Computed values

At the r2SCAN meta-GGA level, Mo→Ni substitution (Mo in place of Ni) at the Σ3 (112)[11̄0] symmetric tilt GB in CsCl-structure NiAl (substituting on the most compressed Ni site, one solute atom per 0.80 nm²) (remark: not checked against measurements) shows a solute binding energy relative to a substitutional site in bulk NiAl, negative if bound of -0.05 eV.